Calculated properties

- wurtzite GaN (space group P63mc), Be on Ga's site next to P on N's site, charge 0, Cs symmetry: r2SCAN ⟨d(Be–N)⟩ over 3 N neighbors of the defect Be 1.735 angstrom, net spin magnetic moment 1 μ_B